First-principles data

We ran PBEsol on In incorporated on the Si sublattice in Rh$_{4}$YSi$_{2}$ in P4$_{2}$/mnm, #136 (substituted fraction x = 1/8) and found that its substitution energy is 2.4 eV.

When the (100) surface of YHOSe in P2$_{1}$/m, #11 (slab thickness = 10.3 Å) is calculated with HISS, the electron affinity is 2.4 eV.

When Cu$_{2}$Ag$_{3}$LiP$_{2}$S$_{8}$ in C2, #5 is calculated with sX-LDA, the computed band gap is 2.5 eV.

We ran BEEF-vdW on the (010) surface of WRh2Co in Ama2 (9.2 Å film) (remark: doubtful) and found that its magnetic moment is 0.2 μB/atom.

When the (001) surface of Nb$_{2}$ScO$_{6}$ in P2$_{1}$/c, #14 (slab thickness = 11.3 Å) is calculated with HSE06 (remark: doubtful: it includes the strain energy of another functional's geometry), the surface energy is 0.6 J/m2.

We ran r2SCAN+rVV10 on the (110) surface of VMnRuCo in F-43m (6.2 Å film) (remark: doubtful) and found that its work function is 4.8 eV.

When the (101) surface of Ti$_{5}$GeSb$_{2}$ in I4/mcm, #140 (slab thickness = 4.6 Å) is calculated with PBEsol, the density of states within about 0.2 eV of the Fermi level is 1.322 states/eV per atom.

We ran r2SCAN on ordered In$_{0.5}$Ga$_{0.5}$P in R-3m, #166 and found that its lattice constant a is 3.996 Å and its lattice constant c is 40.12 Å.

When Co4P4TeSe3 in Pc is calculated with evGW@r2SCAN, the computed band gap is 1.4 eV.

We ran r2SCAN+rVV10 on the (110) surface of AlWO$_{4}$ in C2/m, #12 (slab thickness = 4.8 Å) and found that its electron affinity is 3.9 eV.

When Sn$_{2}$CaSe$_{3}$ in C2/m, #12 is calculated with HSE06 (remark: doubtful), the electron effective mass is 0.18 m_e.

When Pd$_{3}$V$_{4}$Ti$_{2}$ in Fmm2, #42 is calculated with optB88-vdW (remark: doubtful: it includes the strain energy of another functional's geometry), the formation energy is -0.2 eV/atom.

We ran optB86b-vdW on AlGaZn$_{2}$Ca in Imm2, #44 (remark: doubtful: it includes the strain energy of another functional's geometry) and found that its formation energy is -0.4 eV/atom.

When a film with its surfaces parallel to the (0001) planes of CoRh$_{2}$ (slab thickness ca. 13 Å, Miller indices {111} in the underlying cubic lattice, Ag substitution at the outermost Rh positions) is calculated with MS-PBEl, the density of states within about 0.2 eV of the Fermi level is 0.862 states/eV per atom, the spin polarisation near the Fermi level is -51.53 % and the largest spin moment on one atom is 1.999 μB.

We ran HSE12+SOC on the (100) surface of SnGe$_{2}$ in I-4m2, #119 (hydrogen-terminated film, 8.4 Å thick) and found that its computed band gap is 1.3 eV.

When TiGe$_{2}$ in P6$_{2}$22, #180 is calculated with HSE06 (remark: doubtful: it includes the strain energy of another functional's geometry), the formation energy is -0.4 eV/atom.

When the (110) surface of Sc3RhNi2 in P4/mmm (6.6 Å film) is calculated with LDA (remark: doubtful: it includes the strain energy of another functional's geometry), the surface energy is 1.8 J/m2.

When Sn$_{2}$Al$_{3}$CoSc$_{3}$ in P31m, #157 is calculated with MS-PBEl, the density of states within about 0.4 eV of the Fermi level is 0.425 states/eV per atom.

When Cs3CoH6 in Fm-3m is calculated with SevenNet-0+D3(BJ) (machine-learned potential), the formation energy is -0.3 eV/atom.

We ran HSE06 on Ti$_{2}$La$_{2}$O$_{7}$ in C2/m, #12 and found that its lattice constant a is 7.420 Å, its lattice constant b is 9.664 Å and its lattice constant c is 5.165 Å.

We ran PBEsol on the (110) surface of Ga$_{2}$ZnIr$_{3}$ in P4/mmm, #123 (slab thickness = 8.5 Å) and found that its work function is 5.1 eV.

We ran r2SCAN on SnGaCu in R-3m, #166 and found that its formation energy is 0.0 eV/atom.

When Ce$_{4}$B$_{3}$C$_{5}$ in Pmm2, #25 is calculated with SCAN, the density of states within about 0.4 eV of the Fermi level is 0.655 states/eV per atom.

When AcKSeTe in R3m, #160 is calculated with HSE06, the volume is 38 Å³/atom.